formula	system	theory	remark	thermochemical onset at 0 K [eV]
gas-phase dissociative ionization e⁻ + SiF2(NMe2) → SiF2⁺ + NMe2 + 2 e⁻	-	B2GP-PLYP-D3(BJ)//ωB97X-D3(BJ)	not checked against measurements	12.75
gas-phase dissociative electron attachment e⁻ + AcOEt → OEt + CH3CO⁻	parent molecule: ethyl acetate	CCSD(T)//ωB97X-D3(BJ)	not checked against measurements; a structure keeps a stray imaginary mode	3.82
gas-phase dissociative ionization e⁻ + InMe2(OiPr) → InMe(OiPr)⁺ + CH3 + 2 e⁻	-	CCSD(T)//ωB97X-D3(BJ)	not checked against measurements	9.03
gas-phase dissociative electron attachment e⁻ + BMe2(NEtMe) → BMe2⁻ + NEtMe	-	r2SCAN-D4//ωB97X-D3(BJ)	not checked against measurements	5.00
SiH3⁻ formation from P(SiH3)3 by gas-phase DEA with loss of neutral P(SiH3)2	-	r2SCAN-D4//ωB97X-D3(BJ)	not checked against measurements	1.66
loss of F⁻ from CF3SF5 on gas-phase electron attachment to leave neutral SF5CF2	parent molecule: trifluoromethylsulfur pentafluoride	ωB97M-V//ωB97X-D3(BJ)	not checked against measurements	1.93
gas-phase ion-pair formation e⁻ + CuH(dmap) → CuH⁻ + dmap⁺ (rearranged) + e⁻	dmap: 1-dimethylamino-2-propoxo	r2SCAN-D4//ωB97X-D3(BJ)	not checked against measurements	7.35
electron-induced heterolytic cleavage SnCl3I → SnCl3⁺ + I⁻ in the gas phase	-	B2GP-PLYP-D3(BJ)//ωB97X-D3(BJ)	not checked against measurements	8.22